DFT results

DFT (r2SCAN) run on a-InGaZnO4 cooled at a rate of 3 × 10¹² K/s, In atom (neighbours O at 2.07, 2.10, 2.14, 2.19 and 2.27 Å; nearest metal Zn at 3.02 Å; 4.21 Å from the defect) at an O vacancy (charge +1; the missing O was bonded to 1 In, 1 Ga and 1 Zn; nearest metals In at 1.8 Å, Ga at 2.2 Å, Zn at 2.2 Å, Zn at 2.8 Å and Ga at 3.0 Å) (remark: not checked against measurements; a learned potential made the glass; it may ionize in a larger cell; this method's Ga and In couplings were 30 to 70% too small in two measured radicals; the isotropic part lacks core polarization; this form is never the stable one in HSE06) finished: isotropic part of the ¹¹⁵In hyperfine tensor = 158 MHz, ¹¹⁵In hyperfine interaction along the principal axis of weakest coupling = 157 MHz, ¹¹⁵In hyperfine coupling tensor principal component (intermediate in magnitude) = 157 MHz, largest-magnitude principal value of the ¹¹⁵In hyperfine tensor = 159 MHz